First-principles data

We ran PBEsol on the manganese cobalt silicide Mn3Co3Si2 (space group R3m) and found that its volume per atom is 10.7 A^3/atom. When PbCd3Se2Te2 (space group Pmm2) is calculated with r2SCAN, the volume per atom is 34.7 A^3/atom. When Co3Ni2 (space group R-3m) is calculated with MACE-MPA-0 (machine-learned potential), the volume per atom is 10.9 A^3/atom. When the Ta-Ni compound TaNi5 (space group C2/m) is calculated with MACE-MPA-0 (machine-learned potential), the volume per atom is 12.0 A^3/atom.